Compound; System; Method; Remark; ¹⁷O quadrupole coupling C_Q (eQV_zz/h) [MHz]; Asymmetry parameter of the nuclear quadrupole interaction
amorphous InGaZnO4 (cooled at 270 K/ps); "O atom (bonded to 1 In and 2 Ga; 3.85 Å from the defect) at interstitial H (charge -1; as H on metal; nearest metals In at 1.7 Å, Zn at 3.0 Å, Ga at 3.2 Å, Zn at 3.4 Å and Zn at 3.5 Å)"; DFT-r2SCAN; "such values missed their lab check; a learned potential made the glass; usually not the lowest form at this charge"; 5.37; 0.41